DFT results

compound  system  method  remark  result
Si(100)-(2×1), with one Cl on each dimer atom  etch step (*Si)2CCl2 + Cl(g) → (*Si)CCl3 + *Si• (Cl• breaking the C-Si back bond, from the C side; once the site has reacted with 1 Cl2; C in place of the reacting Si atom), 1.18 nm² cell  RPBE//r2SCAN+rVV10  not checked against measurements; includes the strain of a crowded layer; other bonds change too; without the halogen atom's spin-orbit coupling  energy of reaction, separated reactants to product -1.78 eV
reaction HI* → H* + I* on Ru(0001) precovered with 1.3 dmpd per nm²  1.59 nm² cell, dmpd: 2,4-dimethylpentadienyl  rev-vdW-DF2  not checked against measurements; an adsorbed state may be short-lived  ΔE of reaction with adsorbates at infinite separation -2.26 eV
reaction Ti(N(CH3)2)2Cl2* + SiH3* → Ti(N(CH3)2)2Cl* + SiH3Cl* on Si-terminated C49-TiSi2(021) (axes a < c < b)  -  optB88-vdW//rev-vdW-DF2  this method puts whole depositions too far uphill  ΔE of reaction with adsorbates at infinite separation 0.87 eV
H loss from Ta(CH3)2(NH)Cl2* to give Ta(CH3)2NCl2* and H* on the N-terminated (10-11) facet of epsilon-TaN  -  optB88-vdW//rev-vdW-DF2  this method puts whole depositions too far uphill  ΔE of reaction with adsorbates at infinite separation -0.96 eV
dissociation step *Co(CO)3(NO) → *Co(CO)2(NO) + *CO on the (0001) facet of Co  -  RPBE//rev-vdW-DF2  this method puts whole depositions too far uphill; a ligand is bound by another atom than usual  ΔE of reaction with adsorbates at infinite separation -0.13 eV
the reaction AlCl* → Al* + Cl* on Al-terminated NiAl(100)  -  rev-vdW-DF2  this method puts whole depositions too far uphill  ΔE of reaction with adsorbates at infinite separation -0.31 eV
the reaction CH3OH* → CH2OH* + H* on Rh(111) precovered with 1.3 acac per nm²  1.57 nm² cell, acac: acetylacetonate  rev-vdW-DF2  not checked against measurements  ΔE of reaction with adsorbates at infinite separation 0.03 eV
reaction IrCp(CO)* → Ir(CO)* + (Cp)* on Ir(100)  -  optB88-vdW//rev-vdW-DF2  this method puts whole depositions too far uphill; an adsorbate's ring lies on the surface, and has nearly left its metal  ΔE of reaction with adsorbates at infinite separation -0.46 eV
non-crystalline In2O3  reaction In-O + CH3OH → In-OCH3 + H-O of one molecule with one In-O bond, one typical site: 2.19 Å bond, attacked In with 6 O neighbors, leaving O with 4 In neighbors, angles to the bond 97°, 98° and 99°  PBE0-D3(BJ) on r2SCAN+rVV10 geometries  the same calculation in r2SCAN+rVV10 missed its lab check on reaction energies; a learned potential made the glass; other bonds change too; the search is unsure in glasses with a metal; the molecule splits at another bond first; the attacked bond doesn't fully break  energy of reaction from the separated gas molecule and glass, negative when energetically favored 2.95 eV
single-silanol-terminated (101) surface of α-cristobalite SiO2 with a hydroxyl density of 4.9 nm⁻²  etch step (*O)SnF3 + H2O(g) → *OH + SnF3(OH)(g) (H2O breaking the last Sn-O back bond; once the site has reacted with 2 HF; Sn in place of the reacting Si atom; the site also has a dative bond to *OH), 1.63 nm² slab model  HSE06-D3(BJ)//r2SCAN+rVV10  not checked against measurements; other bonds change too  relative energy of the separated products (separated reactants = 0) 1.33 eV; reaction energy before product desorption (relative to isolated reactants) -0.35 eV
dissociation of adsorbed CH3CH2OH into adsorbed CH3CHOH and H on I-precovered Mo(110) (5.3 I atoms per nm²)  lateral cell area: 1.12 nm²  rev-vdW-DF2  not checked against measurements; the layer rearranges into a higher form than its reference, and a lower one may exist  ΔE of reaction with adsorbates at infinite separation 0.36 eV
clean (2×2)-reconstructed InAs(111)B surface  reaction Ga(C2H5)3(g) → Ga(C2H5)2* + C2H5* (dissociative adsorption) at two atoms of one trimer (bare As and bare As), lateral cell area of 1.92 nm²  ωB97M-V//r2SCAN+rVV10  not checked against measurements; other bonds change too  product energy referenced to the separated reactants -0.21 eV
non-crystalline Si4O5N2  reaction Si-N + HCl → Si-Cl + H-N of one molecule with one Si-N bond, single 1.62 Å bond picked for low TS energy, attacked Si 4-fold coordinated by N, leaving N 2-fold coordinated by Si, bond angle at that N 142°  r2SCAN on r2SCAN+rVV10 geometries  the same calculation in r2SCAN+rVV10 missed its lab check on reaction energies; a learned potential made the glass; the attacked bond doesn't fully break  energy of reaction from the separated gas molecule and glass, negative when energetically favored -0.63 eV
surface reaction SiC(CH3)(NCH3)2(ads) → Me-amd(ads) + Si(ads) on Ni(111)  Me-amd: N,N'-dimethylacetamidinate  RPBE//rev-vdW-DF2  not checked against measurements  ΔE of reaction with adsorbates at infinite separation -1.74 eV
reaction AlH(EtCp)* → AlH* + (EtCp)* on Al/Ru-terminated RuAl(110)  -  optB88-vdW//rev-vdW-DF2  this method puts whole depositions too far uphill; an adsorbate's ring lies on the surface, and has nearly left its metal  ΔE of reaction with adsorbates at infinite separation -0.02 eV
Al(CH3)2* + ZrCl4* → Al(CH3)2Cl* + ZrCl3* on the Al-terminated (110) surface of D0₂₃ ZrAl3  -  r2SCAN+rVV10//rev-vdW-DF2  this method puts whole depositions too far uphill  ΔE of reaction with adsorbates at infinite separation 0.51 eV
elementary step cyclo[CH(SiI2)CHCHCHCH]_ads → Cp_ads + SiI2_ads at the silicon-terminated Mo5Si3(110) surface  -  optB88-vdW//rev-vdW-DF2  not checked against measurements  ΔE of reaction with adsorbates at infinite separation 0.23 eV
ZrBr2* + H* → ZrBr* + HBr* step on the Si-terminated ZrSi2 (021) surface (cell axes ordered c < a < b)  -  r2SCAN+rVV10//rev-vdW-DF2  this method puts whole depositions too far uphill  ΔE of reaction with adsorbates at infinite separation 2.25 eV
hydroxylated hexagonal La2O3(0001), with 10.0 OH per nm²  reaction O-H* + O-AlMeCl* → (O)2AlCl* + CH4 (later ligand exchange; following O-H* + AlMe2Cl → O-AlMeCl* + CH4; the grafted Al is bonded to one O and one OH of the surface), 1.20 nm² cell  rev-vdW-DF2//r2SCAN+rVV10  not checked against measurements  ΔE_rxn (separated products) 0.36 eV; reaction energy including product desorption, at the best site found -0.49 eV; reaction energy to the adsorbed products, before desorption 0.82 eV
bare MgO(100) surface  ligand transfer O* + NbCl5 → O-NbCl4* + Cl*, which hands Cl to a top Mg atom (originally bonded to 5 O), A = 1.41 nm² per surface cell  r2SCAN+rVV10  not checked against measurements; the ligand ends on another atom  energy of reaction, separated reactants to product -1.39 eV
reaction Al(N(CH3)2)2(Me-amd)* → Al(N(CH3)2)2* + Me-amd* on Al/Cu-terminated η2-CuAl(001) (axes b < c < a)  Me-amd: N,N'-dimethylacetamidinate  r2SCAN+rVV10//rev-vdW-DF2  this method puts whole depositions too far uphill  ΔE of reaction with adsorbates at infinite separation -0.58 eV
hydroxylated anatase TiO2(001), with 4.7 terminal OH per nm²  reaction O-H* + TiI4 → O-TiI3* + HI (first ligand exchange), 1.28 nm² cell  HSE06-D3(BJ)//r2SCAN+rVV10  not checked against measurements  reaction energy after desorption of the gaseous product, relative to the separated reactants -0.48 eV; reaction energy from separated reactants to separated products, best site found -0.90 eV; energy of the adsorbed products relative to the separated reactants, before desorption -1.06 eV; desorption energy of the volatile product 0.58 eV
amorphous La2Si2O7  reaction Si-O + NH3 → Si-NH2 + H-O of one molecule with one Si-O bond, at one 1.62 Å bond picked for a low transition state, with the attacked Si bonded to 4 O, and the leaving O to 1 Si and 2 La at angles of 85° and 125° to the bond  rev-vdW-DF2 on r2SCAN+rVV10 geometries  the same calculation in r2SCAN+rVV10 missed its lab check on reaction energies; a learned potential made the glass; other bonds change too; the search is unsure in glasses with a metal  energy of reaction from the separated gas molecule and glass, negative when energetically favored -0.03 eV
dissociation step *CH2NH2 → *CH2 + *NH2 on the (0001) facet of Ti5Si3 terminated by both Si and Ti  -  RPBE//rev-vdW-DF2  not checked against measurements; the program warned about an electronic state  ΔE of reaction with adsorbates at infinite separation -0.57 eV